Calculated properties

r²SCAN gives the (201) face of CuBeO2 in P42/mmc (remark: may be polar) an E_surf of 1.36 J/m².
r²SCAN predicts that BaTi2PdAs4 in P-1 has a formation enthalpy of -0.95 eV/atom.